First-principles data

According to r2SCAN ΔSCF on r2SCAN+rVV10 geometries, a surface N atom (bonded to 2 H and Al, and to Al of the adsorbate; donating 2 H bonds to N; 0.1 Å above the adsorbate-free surface's top heavy atom) beside intact adsorbed AlMe2(OiPr) on AlN(0001) with 75% NH2 and 25% NH3 on the top-layer Al sites (1.00 nm⁻² coverage) (remark: its lab check passed, but had no case like this; the slab has an unscreened polarization field) has a final-state contribution to the N 1s core-level shift relative to the substrate peak of 0.74 eV.
At the PBEsol ΔSCF on HSE06 geometries level, an N atom (bonded to 3 Si at 1.71 to 1.73 Å; 1.7 Å from the defect's centre; 6.2 Å into the amorphous Si3N4 from the interface) at a Si dangling bond (backed by three N) (charge -1; 5.4 Å into the amorphous Si3N4 from the interface) in a stack of SiO2/Si3N4 interface model 2 (remark: atoms' shifts narrowly missed their lab check; one small model of the interface; the defect has rebonded away from its first site) shows a final-state contribution to the N 1s core-level shift relative to the mean line inside defect-free amorphous Si3N4 of 0.06 eV.